Computed values

DFT (PBE) predicts that BiKO₆SnSr (F4̄3m) (remark: doubtful) has a DOS within ~0.2 eV of EF of 0.159 states/eV per atom.

DFT (PBE) gives As₂CoMn₂Ni (R3m) (under 6 GPa pressure) a DOS within ~0.2 eV of EF of 0.366 states/eV per atom, a degree of spin polarisation around EF of 100 % and a largest single-site spin moment (m_max) of 3.472 Bohr magnetons.